MS1 predicts that Bi replacing Te (BiTe) in Ag<sub>2</sub>HgGeS<sub>3</sub>Te in Cm (1 of 4 replaced) (remark: doubtful: the moment doesn't fit the electron count, so bands are partly filled on this k-mesh) has a net μ<sub>spin</sub> per cell of 0.857 μB and a highest spin moment of any atom of 0.229 μB. r2SCAN+SOC gives iridium boride (Ir<sub>3</sub>B<sub>2</sub>) in Fdd2 a mean density of states in a window of roughly ±0.4 eV centred on E<sub>F</sub> of 0.531 states/eV per atom. GGA-PBEsol predicts that copper indium antimonide (Cu<sub>2</sub>InSb) in Pmc2<sub>1</sub> has an E<sub>f</sub> of 0.05 eV per atom. HSE gives Cl substituting for N (site 4 of 4) in Ti5Ta3N4 in P4mm (1 in 16) (remark: doubtful: it includes the strain energy of another functional's geometry) a substitution energy E<sub>sub</sub> of 4.98 eV. N12 gives the (101) face of nickel germanide (NiGe<sub>4</sub>) in P4/nbm (t<sub>film</sub> = 7.6 Å) a work function Φ of 4.04 eV. LDA predicts that Ca replacing Rb (CaRb) in rubidium potassium gold antimonide (RbKAuSb) in P2<sub>1</sub>/m (1 of 8 replaced) (remark: doubtful: it includes the strain energy of another functional's geometry) has a substitution energy E<sub>sub</sub> of 0.24 eV. r²SCAN gives a neutral Si vacancy defect (VSi) in Y<sub>4</sub>SiSe<sub>3</sub> in I4/mmm (supercell of 32 atoms) an average outward displacement of the defect's nearest neighbors of 0.102 Å and a maximum atomic displacement in the host lattice of 0.107 Å. PBEsol+DMFT predicts that intermetallic Ir<sub>2</sub>Co<sub>8</sub>NiPt in C2 has a maximum PM-phase persistent d-shell moment of 0.835 μB, a largest unscreened (instantaneous) d-shell local moment of 1.648 μB and a quasiparticle mass renormalization of 2.033.